First-principles data

## Zr4InN3 (P63/mmc), O substituting for N (site 2 of 2), 1 in 18
LDA results
remark: doubtful: it includes the strain energy of another functional's geometry
ΔE_sub: -0.93 eV

## Nb-Mn-Ru compound NbMnRu2 (P4/mmm, tetragonal), point defect Re_Mn, sublattice concentration 1/8
r2SCAN results
remark: doubtful: it includes the strain energy of another functional's geometry
ΔE_sub: 1.55 eV

## La5Rh2Au (Fmmm), Pd substituting for Rh, 1 in 8
r2SCAN results
ΔE_sub: 0.12 eV

## gallium aluminum arsenide (Ga5Al2As7) (Imm2, orthorhombic), point defect Zn_Ga (site 3 of 3), sublattice concentration 1/10
r2SCAN results
ΔE_sub: 0.88 eV

## rock salt silver bromide, point defect Cl_Br, sublattice concentration 1/16
MACE-MPA-0 (machine-learned potential) results
ΔE_sub: -0.14 eV

## Ag4HgGe2S7 (Cc, monoclinic), point defect Pt_Ag (site 4 of 4), sublattice concentration 1/8
r²SCAN+D3(BJ)-ATM results
remark: doubtful: it includes the strain energy of another functional's geometry
ΔE_sub: 1.37 eV

## Na4CoO4 (P-1), N substituting for O (site 4 of 4), 1 in 16
r²SCAN+rVV10 results
remark: not the ground state
ΔE_sub: 4.28 eV

## Pd-Cu-In compound Pd5CuIn2 (Pbam, orthorhombic), point defect Ag_Cu, sublattice concentration 1/4
r²SCAN+SOC results
remark: doubtful: it includes the strain energy of another functional's geometry
ΔE_sub: 0.12 eV

## In3N2As (P3m1, trigonal), point defect Ge_As (site 2 of 2), sublattice concentration 1/6
PBEsol results
remark: doubtful
ΔE_sub: 0.49 eV

## MgZnGa (P-6m2), In substituting for Zn, 1 in 12
MS-PBEl results
remark: doubtful: it includes the strain energy of another functional's geometry
ΔE_sub: 0.33 eV

## Y-Cu-Al compound YCuAl2 (C2/m, monoclinic), point defect Ta_Y (20-fold site), sublattice concentration 1/9
r²SCAN+SOC results
remark: doubtful: it includes the strain energy of another functional's geometry
ΔE_sub: 2.85 eV

## barium nitride hydride (R3m, rhombohedral), point defect C_N, sublattice concentration 1/7
BLYP results
remark: doubtful: it includes the strain energy of another functional's geometry
ΔE_sub: 3.48 eV